Computed values

transition-state theory on rev-vdW-DF2//r2SCAN+rVV10 run on clean Si0.5Ge0.5(001)-2×1, strained to the lattice of Si (−2.0%), reaction B (adatom) + Si (top layer) → B (top layer) + Si (adatom) (an adatom's exchange into the top layer), 2.36 nm² cell (remark: not checked against measurements; one random arrangement of the alloy) finished: log10 of the rate coefficient for crossing the barrier, in s⁻¹, at 400 °C = 8.8, log10 of the rate coefficient for crossing the barrier, in s⁻¹, at 600 °C = 9.9, log10 of the rate coefficient for crossing the barrier, in s⁻¹, at 800 °C = 10.5, log10 of the rate coefficient for crossing the barrier, in s⁻¹, at 1000 °C = 11.0